Q: What does DFT (PBE) give for fluorite CdF2 (biaxially strained by -2% in the (111) plane)?
A: The strain energy per atom is 3.184 meV/atom and the average in-plane stress (tensile positive) is -1.713 GPa.

Q: What does PET-MAD-S 1.6 (machine-learned potential) give for Hf3ZrO8 (hafnium zirconium oxide) (No. 121) (-3% strain along the [001] axis, no transverse cell relaxation)?
A: The strain energy per atom is 10.68 meV/atom and the axial stress under uniaxial loading (tensile positive) is -10.79 GPa.

Q: What does DFT (PBEsol) give for Li4C2PN3 (No. 38) ([001] axis strained uniaxially by +1.2%)?
A: The strain energy per atom is 0.312 meV/atom and the axial stress under uniaxial loading (tensile positive) is 0.621 GPa.

Q: What does PBE+D3(BJ) give for α-CuAlCl4 ([001] axis strained uniaxially by +1%)?
A: The strain energy per atom is 0.100 meV/atom and the axial stress under uniaxial loading (tensile positive) is 0.157 GPa.

Task: estimate the PET-OMat-S (machine-learned potential) result for ZnInAlO4 (Imma) (-1.5% uniaxial strain along [010]).
Answer: strain energy per atom 1.548 meV/atom and axial stress under uniaxial loading (tensile positive) -2.893 GPa

Q: What does PBEsol+D3(BJ) give for K4SnS4 (potassium tin sulfide) (No. 215) ((001)-plane biaxial strain: +1.5%, cell clamped out of plane)?
A: The strain energy per atom is 1.857 meV/atom and the average in-plane stress (tensile positive) is 0.829 GPa.

Q: What does SevenNet-l3i5 (machine-learned potential) give for Nowotny–Juza LiMgAs (+1.5% strain along the [001] axis, no transverse cell relaxation)?
A: The strain energy per atom is 1.145 meV/atom and the axial stress under uniaxial loading (tensile positive) is 1.217 GPa.

Q: What does MACE-MPA-0 (machine-learned potential) give for a sheet of MoReS4 (+1% uniaxial strain along a shortest lattice vector, other dimensions held)?
A: The strain energy per atom is 1.199 meV/atom and the uniaxial stress as force per unit width (positive for tension) is 1.262 N/m.

Task: estimate the CHGNet 0.3.0 (machine-learned potential) result for Cu2O (copper oxide) (No. 224) (biaxially strained by +1.6% in the (001) plane).
Answer: strain energy per atom 0.521 meV/atom and average in-plane stress (tensile positive) 0.283 GPa

Task: estimate the DFT (PBE) result for Hf3Si3N8 (No. 146) ([0001] axis strained uniaxially by +0.75%).
Answer: strain energy per atom 0.648 meV/atom and axial stress under uniaxial loading (tensile positive) 2.419 GPa

Q: What does PET-MAD-S 1.6 (machine-learned potential) give for ZrC (P63mc) (-3% biaxial strain in the (0001) plane, other dimensions held)?
A: The strain energy per atom is 33.90 meV/atom and the average in-plane stress (tensile positive) is -11.68 GPa.

Q: What does PET-OMat-S (machine-learned potential) give for RuFe2Pt (P4/mmm) (+1.6% uniaxial strain along [110], other dimensions held)?
A: The strain energy per atom is 3.023 meV/atom and the axial stress under uniaxial loading (tensile positive) is 4.491 GPa.

Task: estimate the SevenNet-l3i5 (machine-learned potential) result for intermetallic IrCo (No. 166) (biaxially strained by -2.25% in the (0001) plane) (remark: not the ground state).
Answer: strain energy per atom 31.70 meV/atom and average in-plane stress (tensile positive) -19.08 GPa

Q: What does PBE+D3(BJ) give for Mo2S3Te (No. 156) ([0001] axis strained uniaxially by +4.5%)?
A: The strain energy per atom is 5.726 meV/atom and the axial stress under uniaxial loading (tensile positive) is 2.056 GPa.

Q: What does DFT (PBEsol) give for Ag2PdO2 (silver palladium oxide) (No. 71) (shear strain of +2.25% between the [010] and [001] directions)?
A: The strain energy per atom is -0.045 meV/atom and the τ_shear is -0.026 GPa.

Q: What does PET-MAD-S 1.6+D3(BJ) (machine-learned potential) give for InGa6As7 (R3m) (-0.8% biaxial strain in the (11-20) plane)?
A: The strain energy per atom is 1.224 meV/atom and the average in-plane stress (tensile positive) is -1.097 GPa.